First-principles data

Calculations on KSn5Br11 [C2/m] with r2SCAN+rVV10 yield a distance to the convex hull of 74 meV/atom, an E$_{coh}$ of 2.94 eV atom⁻¹, a density of 4.45 g cm⁻³ and a formation energy with SOC of -0.894 eV atom⁻¹.